Calculated properties

| Crystal | Theory | Result |
|---|---|---|
| Ru (10-13) grain boundary with C at interstitial site 1 | LDA (CP2K, unrelaxed, basis: double-ζ polarised) | specific resistance 0.3476 fΩ m² |
| a Σ7(123) grain boundary in Cu with C in hole 1 and C in hole 2 | PET-MAD (a learned potential) | segregation energy per defect -0.608 eV; boundary energy 0.109 J/m²; excess volume 0.487 Å |
| a Σ11(113) grain boundary in Rh with Si for its tight atom, in a 2-fold cell | r2SCAN (VASP, on a learned potential's structure, coarse mesh) | segregation energy per defect -0.0240 eV; boundary energy 0.465 J/m² |
| Σ13(510) grain boundary in Cu with S in hole 1 and its tight atom taken out, in a 2-fold cell | r2SCAN (CP2K, on a learned potential's structure) | specific resistance 0.3253 fΩ m² |
| a Σ11(113) grain boundary in Cu with O in hole 1 and O in hole 2 | PET-MAD (a learned potential, grain ang: 18, relaxed ang: 12) | segregation energy per defect -0.7 eV; boundary energy -1.77 J/m²; excess volume 1.69 Å |
| chemisorbed O on 1 ML of Ni on Cu-covered Ru(0001) strained by -4.9% | r2SCAN (our DFT code) | O adsorption energy at 1/4 ML -2.82 eV; O adsorption energy from 1/4 to 1/2 ML -2.12 eV; O adsorption energy from 1/2 to 1 ML -0.723 eV; upright O vibration at 1/4 ML 477 cm⁻¹ |
| Si0.5Ge0.5/amorphous Ti0.33(Si,Ge)0.67 interface (sample 4) with Se in place of Si at site 1 of layer 5 (neighboring atoms: 1 Ge and 3 Si) | r2SCAN (VASP, relaxed) | segregation energy from the bulk -0.0558 eV; shift of the electron barrier -0.448 eV; volume added by the dopant 8.41 Å³ |
| O–Sn_Si–O hop of Si at Si(001)/SiO2 (model A, site 1, Sn at the Si⁴⁺ position, θ(Si–O–Si) = 118°, 132°) at strain ε = +5.0% | PET-MAD (a learned potential) | formation energy relative to the atom in crystalline Si -1.35 eV; energy change in the hop 2.87 eV |
| Si0.5Ge0.5/amorphous Ti0.33(Si,Ge)0.67 interface (sample 3) with Ga in place of Si at site 1 of layer 1 (neighboring atoms: 1 Ge and 3 Si) | r²SCAN | volume added by the dopant 0.920 Å³; energy left once the dopant is taken out 0.00058 eV; volume change left once the dopant is taken out, in size 0.18 Å³ |
| O_ads on Ru(0001) (O2 dose 3 L, dosing temperature 300 K) | PET-MAD (a learned potential) | adsorption energy of the last O atoms -2.78 eV; mean O adsorption energy -3.39 eV |
| C migration along Si¹⁺–O–Si⁴⁺ at the Si(110)/SiO2 interface (model A, crossing 28, Si–O–Si angle 150°) | r2SCAN (VASP, on a learned potential's structure) | formation energy relative to the atom in crystalline Si 3.20 eV; energy change in the hop 0.0767 eV |
| Σ17(410) CSL boundary of Mo | PET-MAD (a learned potential) | boundary energy 1.85 J/m²; excess volume 0.190 Å |
| O/Cd(1 ML)/Ir(111) (ε = +9%) | PET-MAD (a learned potential) | O adsorption energy at 1/4 ML -2.21 eV; O adsorption energy from 1/4 to 1/2 ML -1.93 eV; O adsorption energy from 1/2 to 1 ML 0.275 eV; upright O vibration at 1/4 ML 413 cm⁻¹ |
| P for Ge in plane 5 (site 3, with 3 Ge and 1 Si as neighbours) at a contact of amorphous Ti0.50(Si,Ge)0.50 on Si0.5Ge0.5, sample 9 | HSE06+SOC | segregation energy from the bulk -0.34 eV; shift of the electron barrier -0.959 eV |
| a Σ5(310) grain boundary in Cu | PET-MAD (a learned potential) | excess volume 0.297 Å |
| Sb for Si in plane 1 (site 4, with 2 Ti and 3 Ge as neighbours) at a contact of amorphous Ti0.62(Si,Ge)0.38 on Si0.5Ge0.5, sample 1 | r2SCAN (VASP, relaxed, spin orbit: False) | segregation energy from the bulk -1.45 eV; shift of the electron barrier -0.156 eV; volume added by the dopant 8.14 Å³ |
| O2 on Pt(111) precovered with 1/4 ML O | PET-MAD (a learned potential) | O2 dissociation barrier 0.00 eV; O2 dissociative adsorption energy -2.83 eV |
| B substituting for Si in plane 5 (site 1, 4 Si neighbors) at the a-Ti0.50Si0.50/Si interface, sample 13 | r2SCAN (VASP, relaxed) | segregation energy from the bulk -0.366 eV; shift of the electron barrier 0.988 eV; volume added by the dopant -12.1 Å³ |
| chemisorbed oxygen on Cu/Re(0001) capped with one monolayer of Re | HSE06 (our DFT code) | O adsorption energy at 1/4 ML -3.87 eV; O adsorption energy from 1/4 to 1/2 ML -3.71 eV; O adsorption energy from 1/2 to 1 ML -3.20 eV; change in work function at 1/4 ML -0.26 eV |
| O/Os(1 ML)/Ir(111) | the mean of r2SCAN and BEEF-vdW | O adsorption energy at 1/4 ML -2.52 eV; change in work function at 1/4 ML -0.0080 eV; energy of swapping the top two layers under oxygen 0.047 eV/atom |
| Σ7(123) grain boundary in Mo (structure 2) with C at interstitial site 1 | PET-MAD (a learned potential) | segregation energy per defect -1.59 eV; excess volume 0.344 Å |
| substitutional S on Si site 2, coordinated by 5 Ti and 1 Si, on the film side of the interface between Si and amorphous Ti0.50Si0.50 (wide sample 8) | a tunnelling model on r2SCAN (VASP, relaxed, k points: 3) | log10 of the contact resistivity in Ω cm² -9.13 |
| (10-15) grain boundary in ruthenium with carbon filling interstices 1 and 3 and sulfur replacing the host atom at the crowded site | PET-MAD (a learned potential) | segregation energy per defect -1.15 eV; boundary energy 0.0252 J/m²; excess volume 0.736 Å |
| oxygen on a monolayer of Pt on Ru(0001), after 1 L of O2 at 350 K | kinetic Monte Carlo on r2SCAN (VASP) | oxygen coverage 0.00 ML |